| Compound | Space group | System | Method | Result |
|---|---|---|---|---|
| hexagonal TaMo<sub>3</sub>S<sub>8</sub> | P-6m2 | Br<sub>S</sub> center (site 3 of 4), 1 out of 24 | rev-vdW-DF2 | N(E) within ~0.4 eV of E<sub>F</sub> 0.324 states/eV per atom |
| tetragonal NbB (niobium monoboride) | I4/mmm | - | GGA-PBEsol | N(E) within ~0.4 eV of E<sub>F</sub> 0.213 states/eV per atom |
| orthorhombic Co<sub>3</sub>Fe<sub>2</sub>NiP<sub>4</sub> | Pmm2 | - | r²SCAN | N(E) within ~0.4 eV of E<sub>F</sub> 0.396 states/eV per atom; spin polarisation of the electronic states near the Fermi level -46.13 %; maximum atom-resolved spin moment 1.387 Bohr magnetons |
| hexagonal titanium diboride | - | W<sub>Ti</sub> center, 1 out of 8 | PW91 | N(E) within ~0.4 eV of E<sub>F</sub> 0.211 states/eV per atom |